Simulation summary

Formula, Symmetry, System, Theory, Remark, Result
cubic lanthanum oxide fluoride, F-43m, (111) surface, r2SCAN meta-GGA, may be polar, E_surf 1.0 J/m^2
Ag2CdSnTe3S, Cm, interstitial Fe, "the study of a defect (r²SCAN+rVV10, against HSE06's band edges)", -, E_f(defect) at EF = (EV + EC)/2 for the most favorable chemical potentials 2.05 eV; interstitial formation energy at mid-gap (elemental reference) 1.41 eV
rhombohedral Sc2MnFe3, R-3m, (20-25) surface, r2SCAN meta-GGA, -, E_surf 1.9 J/m^2
monoclinic tetrafluorobenzoquinone, P2_1/c, gap: G0W0, the Bethe-Salpeter equation (on r²SCAN's bands), -, Bethe-Salpeter binding energy Eb of the first singlet exciton 1.877 eV; first bright exciton energy above S1 997 meV; energy of the first non-dark singlet exciton relative to the lowest singlet 45 meV; total oscillator strength f_tot of the first bright exciton 0.23 per nm³; polarization-maximized oscillator strength of the lowest bright excitonic transition 0.7 per nm³; exciton singlet–triplet splitting 757.3 meV
orthorhombic Cd3(AsO4)(BO3), Pna2_1, -, r2SCAN meta-GGA, -, magnetization M 0.0 μB per atom
trigonal GaGeO3, P-31m, bismuth on the germanium site (Bi_Ge), "the study of a defect (r²SCAN, against HSE06's band edges)", -, E_f(defect) at EF = (EV + EC)/2 for the most favorable chemical potentials 2.54 eV
rhombohedral Sr2Ca(PO4)2, R-3m, -, r2SCAN meta-GGA, -, V/N 12 A^3/atom
hexagonal Y7Pt3, P6_3mc, -, r2SCAN meta-GGA, -, shear modulus μ 19 GPa; E-modulus 53 GPa
Ca3Ga3Al, Imm2, -, r2SCAN meta-GGA, -, density ρ 3.44 g cm⁻³; energy above the lowest-energy combination of other phases 26 meV atom⁻¹; E_coh per atom 3.12 eV per atom; DOS(EF) 0.43 per eV per atom
tetragonal BeGa2S4, I-4, -, a search for surface states (r²SCAN), -, theoretical part of the energy gap Eg taken up by surface states 0.90 eV; theoretical in-gap extent of occupied surface states above the bulk VBM 0.84 eV; theoretical band gap narrowing due to unoccupied surface states 0.06 eV
orthorhombic Cu2MgSiSe2S2, Pmn2_1, -, HSE06 hybrid DFT, -, theoretical band gap 2.8 eV
monoclinic Ba2Hf3O8, C2/m, -, r2SCAN meta-GGA, -, density ρ 7.31 g cm⁻³; energy above the lowest-energy combination of other phases 104 meV atom⁻¹; E_coh per atom 7.11 eV per atom
Ta3O6N, Cm, -, HSE06 hybrid DFT, -, theoretical minimum vertical gap between the valence and conduction bands 3.73 eV
tetragonal Pd3Zn, I4/mmm, -, r2SCAN meta-GGA, -, magnetization M 0.0 μB per atom
orthorhombic Sc2ZrN, Immm, -, r²SCAN+rVV10, -, V/N 18 A^3/atom
tetragonal Mg2HfZr2, I4/mmm, -, r2SCAN meta-GGA, -, magnetization M 0.0 μB per atom